With r2SCAN on r2SCAN+rVV10 geometries, we obtain for a surface Mo atom (bonded to H and 10 Mo; level with the adsorbate-free surface's top heavy atom) beside reacted SiH2 (split into SiH (on Mo) and H (on Mo)) on clean Mo(110) surface (surface coverage 0.89 nm⁻²) (remark: other products may be lower) a ground-state Bader charge of Mo of 0.08 e and a Bader charge of Mo with the core hole (hole charge included) of -0.36 e.